Simulation summary

aq. Br2 oxidation of InCl2(H2O)-PH2 (In-P bond, InP cluster model), explicit solvation by 3 extra waters, 1 molar etchant, oxidation in more than one elementary step | ωB97M-V/SMD//B3LYP-D4 (remark: this method missed its lab check; the vibrations don't confirm a saddle; includes the metal's uptake of water; the metal may hold too few waters) | relative electronic energy of TS2 (In-P scission, separated reactants as zero) -229.5 kJ mol⁻¹